{"formula": "Al4TeSe2S", "sg": "P3m1", "case": "I substituting for S, 1/4 substitution", "xc": "rev-vdW-DF2", "remark": "doubtful", "total spin magnetic moment of the cell [μ_B]": 0.125, "highest spin magnetic moment among all atomic sites [μ_B]": 0.005}
{"formula": "BeAg2SnS4", "sg": "I-42m", "xc": "PBEsol", "compression modulus [GPa]": 70}
{"formula": "PdCuSn4", "sg": "Fmmm", "case": "Cd substituting for Cu, 1/4 substitution", "xc": "BLYP", "electronic DOS in a window of about ±0.4 eV centered on the Fermi energy [states/eV per atom]": 0.411}
{"formula": "Ta2W5Mo", "sg": "Pbam", "case": "neutral Ta vacancy, 32-atom cell", "xc": "rev-vdW-DF2", "electronic DOS in a window of about ±0.4 eV centered on the Fermi energy [states/eV per atom]": 0.578}
{"formula": "WPd9Zn2", "sg": "P4/mmm", "xc": "r²SCAN", "electronic DOS in a window of about ±0.4 eV centered on the Fermi energy [states/eV per atom]": 0.635}
{"formula": "BaCaCu8P4", "sg": "C2/m", "xc": "r²SCAN", "ΔEf [eV/atom]": -0.4}
{"formula": "Lu2Hf4C3N3", "sg": "P2/m", "xc": "rMS-RPBEl", "remark": "doubtful: it includes the strain energy of another functional's geometry", "ΔEf [eV/atom]": -1.3}
{"formula": "WMoSeTe3", "sg": "Pmm2", "case": "neutral Te-on-W antisite (next to 6 Te), 24-atom simulation cell, with respect to the elemental phases", "xc": "rVV10", "remark": "doubtful", "energy of formation [eV]": 2.4}
{"formula": "Cs2ReFBr5", "sg": "I4mm", "case": "neutral Br vacancy (site 1 of 2), 36-atom cell", "xc": "r²SCAN", "remark": "not the ground state", "total spin magnetic moment of the cell [μ_B]": 13, "highest spin magnetic moment among all atomic sites [μ_B]": 2.261}
{"formula": "InSiTe3", "sg": "P-31m", "case": "Gd substituting for In, 1 in 6", "xc": "MS1", "total spin magnetic moment of the cell [μ_B]": 7, "highest spin magnetic moment among all atomic sites [μ_B]": 6.861}
{"formula": "Ni2Mo3O8", "sg": "P6_3mc", "xc": "PBEsol+DMFT", "largest long-lived d-shell local moment in the paramagnetic state [μ_B]": 1.905, "highest instantaneous on-site magnetic moment of the d electrons [μ_B]": 1.938}
{"formula": "Cs2LiYI6", "sg": "Fm-3m", "case": "neutral Cs vacancy defect, 40-atom simulation cell, with respect to the elemental phases", "xc": "LDA", "remark": "doubtful: it includes the strain energy of another functional's geometry", "energy of formation [eV]": 4.3}
{"formula": "Ca5Pd4Au", "sg": "P4/mmm", "case": "(110) face, slab thickness = 9.9 Å", "xc": "PBEsol", "surface energy [J m⁻²]": 0.8}
{"formula": "La4N2SSe2", "sg": "C2/m", "case": "(010) face, slab thickness = 6.0 Å", "xc": "r²SCAN", "mean NN distance [Å]": 2.441, "separation of the film's two opposite outermost atomic planes [Å]": 4.180, "shortest interatomic distance [Å]": 1.975}
{"formula": "CaCuAl", "sg": "P31m", "case": "Ga substituting for Al, 1/9 substitution", "xc": "HSE12s", "electronic DOS in a window of about ±0.4 eV centered on the Fermi energy [states/eV per atom]": 0.408}
{"formula": "MgInF5", "sg": "C2/c", "xc": "HSE06", "calculated widest DOS gap near the Fermi level EF [eV]": 7.038, "calculated energy of the lowest unoccupied state relative to the highest occupied state [eV]": 7.038}
{"formula": "Ru2TaVO8", "sg": "Imm2", "xc": "PBEsol", "ΔEf [eV/atom]": -1.9}
{"formula": "MgSc3Au2", "sg": "P4/mmm", "xc": "PET-OMat-S (machine-learned potential)", "ΔEf [eV/atom]": -0.6}
{"formula": "LiNbO3-type MgTiO3", "sg": "R3c", "case": "Te substituting for Mg, 1/8 substitution", "xc": "PBEsol+SOC", "total spin magnetic moment of the cell [μ_B]": 1.997, "highest spin magnetic moment among all atomic sites [μ_B]": 0.364, "magnitude of the largest atomic orbital magnetic moment [μ_B]": 0.011}
{"formula": "Zr2VSe6", "sg": "R-3", "case": "isolated sheet, layer count 1", "xc": "r²SCAN+D3(BJ)", "DOS spin polarization near EF [%]": 76.20, "highest spin magnetic moment among all atomic sites [μ_B]": 1.411}
{"formula": "tetragonal SrTiO3", "sg": "I4/mcm", "case": "Pt substituting for Ti, 1/8 substitution", "xc": "PBEsol", "substitution energy E_sub [eV]": 8.0}
{"formula": "Fe4Co", "sg": "Fmmm", "xc": "MACE-MPA-0 (machine-learned potential)", "V/N [A^3/atom]": 12}
{"formula": "Cs2GeCl5Br", "sg": "I4mm", "case": "Te substituting for Br, 1/4 substitution", "xc": "r²SCAN", "a-axis lattice constant [Å]": 7.536, "lattice parameter c [Å]": 10.12, "average distance from the dopant atom to the nearest neighboring atom [Å]": 2.635, "volumetric strain based on volume per atom [%]": 1.150}
{"formula": "SrMg11Ni", "sg": "P-1", "xc": "r²SCAN", "a-axis lattice constant [Å]": 5.688, "b lattice parameter [Å]": 7.755, "lattice parameter c [Å]": 7.762}